According to r²SCAN with HSE06 band edges, a substitutional chlorine impurity at the oxygen site (ClO) in bixbyite scandium oxide (remark: this method missed its lab check) has a most positive stable charge state of 1 e and a lowest stable charge state of -1 e.

According to PW6B95-D3(BJ)//ωB97X-D3(BJ), Nb((CH3)3CN)(N(CH3)2)3 + H2O → Nb((CH3)3CNH)(N(CH3)2)3(OH) (addition, gas phase) (remark: not checked against measurements) has a Δ‡H at 298 K (singlet PES, referenced to separated reactants) of 32.5 kJ/mol.

At the r²SCAN+rVV10 level, the reaction MoCl5 → MoCl4* + Cl* at a full inhibitor layer of bis(dimethylamino)dimethylsilane (bound by SiMe2(NMe2)2 → SiC6H17N2* + ½ H2; 1.2 per nm²) on bare Pt(111) (1.67 nm² cell) shows a reacting Mo-Cl distance at the transition state of 3.31 Å, a reacting Mo-Pt distance at the transition state of 2.52 Å and a reacting Cl-Pt distance at the transition state of 3.45 Å.

At the r²SCAN ΔSCF level, a Zn atom (with a share of the trapped electrons; neighbours O at 1.93 and 1.98 Å; nearest metal Zn at 2.47 Å; 1.63 Å from the defect) at an O vacancy holding one H (charge -1; as H on metal; the missing O was bonded to 1 Ga and 3 Zn; nearest metals Zn at 1.4 Å, Zn at 1.4 Å, Zn at 1.6 Å, Zn at 3.4 Å and Zn at 3.4 Å) in a-In–Ga–Zn–O with cation ratio In:Ga:Zn = 1:3:6 (remark: not checked against measurements; a learned potential made the glass; metals trap two of the electrons, and in HSE06 such forms are almost never as stable as charge +1; without the cell's charged background, about 0.2 eV higher per unit of positive charge) shows an E_B(Zn 2p) − ⟨E_B(Zn 2p, defect-free film)⟩ of 0.14 eV.

At the optB88-vdW//rev-vdW-DF2 level, splitting of chemisorbed SiH2F2 into adsorbed SiHF2 and a hydrogen adatom on Si-terminated C54-type TiSi2(111) (remark: not checked against measurements) shows a ΔE_rxn (species adsorbed separately) of -0.33 eV.

At the DFT-r2SCAN level, a substitutional boron impurity at the arsenic site (BAs) in gallium arsenide (charge state -2) (remark: such values missed their lab check; one k-point can split like atoms by about 0.3 eV) shows a mean initial-state As 3d binding energy shift of 12 atoms at 3.9 Å from the defect centre, relative to the pristine crystal of -0.55 eV.

At the transition-state theory on rev-vdW-DF2//r²SCAN+rVV10 level, the reaction Mo(PhEt)2 → C16H19Mo* + H* (by C-H scission; Mo(PhEt)2 = bis(ethylbenzene)molybdenum) at a full inhibitor layer of ethanol (bound by EtOH → C2H5O* + ½ H2; 5.9 per nm²), less one molecule per cell, on clean Mo(110) (in-plane cell area 1.54 nm², pressure of the gas 10 Pa) (remark: not checked against measurements; an unconfirmed saddle; assumes that the H is carried off; the inhibitors move aside, over an unknown barrier; the reference layer relaxed to a lower form; with estimated vibrations) shows a log10 of the net rate per site in s⁻¹ at 150 °C, ignoring competing reactions of -5.0, a log10 of the net rate per site in s⁻¹ at 250 °C, ignoring competing reactions of -4.4 and a log10 of the net rate per site in s⁻¹ at 350 °C, ignoring competing reactions of -4.0.

According to DFT-PBEsol, structurally amorphous Ti54C36N10 (prepared by the melt-quenching technique) (remark: some light atoms bonded to each other; a learned potential made the glass) has a typical N–N nearest-neighbor distance of 3.01 Å, a typical d(N–nearest C) of 2.77 Å, a typical d(N–nearest Ti) of 1.97 Å, a typical C–C nearest-neighbor distance of 2.76 Å, a typical d(C–nearest Ti) of 2.06 Å and a typical Ti–Ti nearest-neighbor distance of 2.73 Å.

At the DFT-r2SCAN level, an In atom (bonded to 4 O; to 5 O without the defect; 3.24 Å from the defect) at interstitial H (charge +1; as a hydroxyl; nearest metals In at 2.4 Å, Ga at 2.7 Å, In at 2.7 Å, In at 2.8 Å and In at 2.9 Å) in amorphous ternary oxide containing indium and gallium in a mole ratio of 3 to 1 (remark: not checked against measurements; a learned potential made the glass; without the cell's charged background, about 0.2 eV higher per unit of positive charge; with the core hole its sign may differ) shows an In 1s XPS binding energy shift (initial-state approximation) referenced to the mean of all In sites in the defect-free film of 0.31 eV and an initial-state contribution to the In 1s binding energy shift, referenced to the same atom with no defect present of 0.19 eV.

At the B2GP-PLYP-D3(BJ)//ωB97X-D3(BJ) level, the gas-phase dissociative electron attachment e⁻ + AlH(OMe)2 → Al(OMe)2⁻ + H (remark: not checked against measurements) shows a thermochemical threshold E_th(0 K) of 2.21 eV.

At the harmonic transition-state theory on optB88-vdW//rev-vdW-DF2 level, the reaction MoCp2(NH)* → MoCp(NH)* + (Cp)* on Mo/N-terminated β-Mo2N(001) (remark: the same calculation in rev-vdW-DF2 missed its lab check on barriers; the barrier may be far too high, as the path may not begin at the reactant's lowest pose) shows a 300 °C reverse rate constant per site at unit coverages, log10(k/s⁻¹) of -0.2.

According to DFT-r2SCAN, the 12 O atoms (those within 4 Å of the defect) at an O vacancy holding one H (charge -1; as H on metal; the missing O was bonded to 2 Ga and 1 Zn; nearest metals Ga at 1.6 Å, Ga at 1.7 Å, Zn at 2.1 Å, Zn at 2.6 Å and Zn at 3.5 Å) in amorphous Ga-Zn oxide (Ga:Zn = 1:2) (remark: not checked against measurements; a learned potential made the glass; metals trap two of the electrons, and in HSE06 such forms are almost never as stable as charge +1; without the cell's charged background, about 0.2 eV higher per unit of positive charge) has an average initial-state O 1s core-level binding energy shift relative to the same atoms in the defect-free structure of -0.12 eV.

According to scalar-relativistic MP2, a single gas-phase pair of neutral Be and Zn atoms (lowest state found, referenced to the free atoms) (remark: not checked against measurements) has an E_int at R = 0.35 Å of 682.8 eV, an E_int at R = 0.4 Å of 493.2 eV, an E_int at R = 0.45 Å of 366.0 eV, an E_int at R = 0.5 Å of 274.6 eV, an E_int at R = 0.6 Å of 156.0 eV and an E_int at R = 0.7 Å of 91.14 eV.

At the RPBE//r²SCAN+rVV10 level, the reaction AsH3(g) + Cl* → AsH2* + HCl(g) (exchange with a surface group; the two bonds swap partners) at a surface Ge atom next to Si on Cl-covered Si(001)-2×1 (2.36 nm² cell) (remark: not checked against measurements; includes a rearrangement after desorption) shows an overall barrier height including desorption, max(E_j − E_i) over all states i and later states j of 1.65 eV.

According to RPBE, Cu at the Rh/TiN coincidence phase boundary with (111) planes facing each other and Ti-terminated TiN (solute coverage 1 atom per 1.00 nm², 16:13 coincidence cell, 13.9° rotation, TiN strained -0.4% and -0.4%) (remark: the same calculation in r2SCAN missed its lab check; an idealized interface, with no sites tried inside the TiN; the conductor would break within itself first) has a Rice-Wang strengthening energy per solute atom (positive = strengthening, negative = embrittling), solute remaining on the TiN surface of -0.18 eV.

At the BEEF-vdW on rescaled rev-vdW-DF2 geometries level, substitutional Hf at a top-layer Al site of the Al/Sc-terminated Al3Sc(111) surface (remark: the same calculation in rev-vdW-DF2 missed its lab check on pure metals) shows a substitution energy of Hf for Al relative to bulk Hf and bulk Al of 1.10 eV and an E_seg (vs. equivalent site 4.9 Å deep, negative when this site is preferred) of -0.10 eV.

At the ωB97M-V/SMD//B3LYP-D4 level, the breaking of the Si-O bond by H2O attack on Si(CH3)2(OH)-OSiH3 (a molecular model of low-k organosilicate) in aqueous media (associative reaction in pure water with 3 more waters included explicitly) (remark: this method missed its lab check) shows a relative Gibbs energy of the pre-reactive complex (25 °C, separated reactants as zero) of 17.6 kJ/mol, a G_rel of the intermediate (adduct, 25 °C, separated reactants as reference) of 129.3 kJ/mol and a Gibbs free energy of the product complex relative to the separated reactants at 25 °C of 28.8 kJ/mol.

At the detailed balance with unit sticking on optB88-vdW//rev-vdW-DF2 level, Si(CH3)3(OCH(CH2N(CH3)2)(CH3)) adsorbed on Ni(111) (remark: the same calculation in rev-vdW-DF2 missed its lab check on binding energies) shows a desorption rate constant at 200 °C, log10(k/s⁻¹) of 2.1, a desorption rate constant at 300 °C, log10(k/s⁻¹) of 5.1 and a desorption rate constant at 400 °C, log10(k/s⁻¹) of 7.1.

At the DFT-r2SCAN level, O at an interstitial site in a-In2O3 (at a site where it rests at charge 0 as a peroxide ion, with O bonded to In at 2.13 Å, and O bonded to In at 2.11 Å, In at 2.17 Å) (remark: a learned potential made the glass; not checked against measurements, and a related check on crystals missed; a single hole may be bound too weakly; one site in one model; includes a lasting rearrangement of the glass) shows a trap depth E_c − E_t (0/-) of 0.33 eV, a trap depth E_c − E_t (-/2-) of 0.72 eV, an acceptor ionization energy (0/-) of 0.73 eV and a trap level E_t − E_v (-/2-) of 0.33 eV.

According to ωB97M-V//ωB97X-D3(BJ), dissociative electron capture by gaseous RhH(PF3) to give Rh(PF3) + H⁻ (remark: not checked against measurements) has a thermochemical threshold E_th(0 K) of 1.87 eV.

According to B3LYP-D4/C-PCM with no outer waters, aqueous [PtCl2(OH)(H2O)]⁻ (square planar, singlet) has a highest normal-mode frequency (harmonic) of 3775 cm⁻¹.

At the r²SCAN+rVV10 level, the reaction Si-CH3 + HBr → Si-Br + CH4 of one molecule with one Si-CH3 bond in hydrogenated amorphous silicon carbonitride (SiCN:H) with 39% H (modelled as Si36N22C28H54) (at one 1.87 Å bond picked as typical, with the attacked Si bonded to 1 H and 3 C, and the leaving C to 3 H and 1 Si at angles of 105°, 113° and 114° to the bond, at the transition state) (remark: the glass is a bond-switching model; a higher saddle may lie on the way) shows an imaginary-mode wavenumber with the rest of the host held rigid of 221 cm⁻¹, a distance between the attacked Si and the leaving C of 2.13 Å, a separation between the Si under attack and the incoming molecule's Br of 3.70 Å, a d(Br_molecule–H_transferred) of 2.02 Å and a C···H distance (leaving atom to transferred atom) of 1.22 Å.

According to HSE06 on r²SCAN geometries, Co on Zn's site at the inversion domain boundary of the type IDB* on (10-10) in ZnO (P63mc) (charge 0) (remark: not checked against measurements) has a ΔE_seg (site adjacent to the fault plane, nearest position, negative = segregation favored) of 0.000 eV.

According to DFT-PBEsol, nickel-vacancy-assisted migration of nickel-site tungsten in B31 nickel monosilicide (path: the lowest for long-range travel along one line) (remark: a rival form or path lies close; not checked against measurements) has a ΔV_m (> 0 if the migration barrier rises under compression) of -4.0 Å³, a strain derivative of the migration barrier for biaxial strain in the (001) plane (tensile positive) of -194 meV/% and a dE_m/dε (uniaxial stress ∥ [100], tensile ε > 0) of 59 meV/%.